RPBE on r2SCAN geometries gives one impact of a neutral 50 eV Ar atom on Cl-terminated Si(100)-(2×1) (one Cl per dimer atom) (incident at 75° from the normal, on a line that passes 1.52 Å from Cl 1.9 Å above the top and 0.90 Å from Cl 1.9 Å above the top, slab at 0 K, at the moment of the greatest force on the projectile) (remark: not checked against measurements; one trajectory, not a mean) a potential energy (relative to the slab at rest and the projectile far away) of 6.19 eV.

PBEsol on r2SCAN geometries gives one impact of a neutral 14.3 eV Xe atom on clean (111) surface of platinum (at peak projectile force in an impact at 45° to the surface normal on a slab at 0 K, incoming line at perpendicular distances of 1.69 and 0.41 Å from two uppermost Pt atoms) (remark: not checked against measurements; one trajectory, not a mean) a potential energy (relative to the slab at rest and the projectile far away) of 3.21 eV.

r2SCAN gives one impact of a neutral 8 eV He atom on clean (100) surface of tungsten (incident along the normal, on a line that passes 0.53 Å from W at the top and 1.73 Å from W 1.5 Å below the top, slab at 0 K, at the moment of the greatest force on the projectile) (remark: not checked against measurements; one trajectory, not a mean) a potential energy (relative to the slab at rest and the projectile far away) of 6.89 eV.

PBEsol on r2SCAN geometries predicts that one impact of a neutral 5 eV Cl atom on fluorinated monoclinic HfO2(-111), with 18.3 F per nm² (incident along the normal, on a line that passes 1.14 Å from F 1.0 Å above the top and 1.30 Å from Hf 0.5 Å below the top, slab at 0 K, at the moment of the greatest force on the projectile) (remark: not checked against measurements; one trajectory, not a mean) has a potential energy (relative to the slab at rest and the projectile far away) of 1.13 eV.